crystal & space group & case & functional & binding energy of a single interstitial Ne atom [eV] & ΔV on adding one Ne atom [Å³] & change in the cell's net magnetic moment due to a single neon interstitial [Bohr magnetons] \\
\hline
barium nickel germanide (BaNiGe) & Pnma & neon interstitial (Ne_i) & DFT (r2SCAN) & -1.26 & 14.3 & 0.00 \\